Computed values

Within r2SCAN+rVV10, indium(III) antimonide (R$\bar{3}$m) is found to have a net magnetic moment of 0.00 μB/atom.

L12 Pd$_{3}$Sn (Pm$\bar{3}$m) was studied in r2SCAN meta-GGA, where its net magnetic moment equals 0.00 μB/atom.

Li$_{3}$AgF$_{6}$ (R$\bar{3}$) was studied in r2SCAN meta-GGA, where its net magnetic moment equals 0.00 μB/atom.

Within r2SCAN meta-GGA, Ba$_{2}$MnFeO$_{6}$ (R$\bar{3}$m) is found to have a net magnetic moment of 0.00 μB/atom.

CeV$_{4}$Si$_{2}$N$_{2}$ (Cmmm) was studied in DFT (PBE), where its net magnetic moment equals 0.00 μB/atom.

Within r2SCAN+rVV10, CaMn$_{2}$Sb$_{2}$ (I4/mmm) is found to have a net magnetic moment of 0.00 μB/atom.

caesium selenide (Fm$\bar{3}$m) was studied in r2SCAN+rVV10, where its net magnetic moment equals 0.00 μB/atom.

Within r2SCAN meta-GGA, Cs$_{4}$PtCN$_{2}$ (Cm) is found to have a net magnetic moment of 0.00 μB/atom.

Within r2SCAN+rVV10, potassium tetrabromopalladate (C2/m) is found to have a net magnetic moment of 0.00 μB/atom.

Pb2SnF6 (P4/nmm) was studied in r2SCAN meta-GGA, where its net magnetic moment equals 0.00 μB/atom.

Within PBE0, SrLu2Al2O7 (I4/mmm) is found to have a net magnetic moment of 0.00 μB/atom.

Within r2SCAN+U+rVV10, Ni$_{3}$CoO$_{4}$ (Pm$\bar{3}$m) is found to have a net magnetic moment of 0.00 μB/atom.

Within r2SCAN meta-GGA, NbFe$_{3}$Al$_{6}$ (P4mm) is found to have a net magnetic moment of 0.00 μB/atom.

CaHfGeO5 (C2/c) was studied in DFT (PBE), where its net magnetic moment equals 0.00 μB/atom.

Within r2SCAN+U, K$_{3}$Fe$_{2}$(PO$_{4}$)$_{3}$ (C2/c) is found to have a net magnetic moment of 0.00 μB/atom.

Within HSE06 hybrid DFT, Li$_{4}$Fe$_{3}$MoO$_{8}$ (R3m) is found to have a net magnetic moment of 0.75 μB/atom.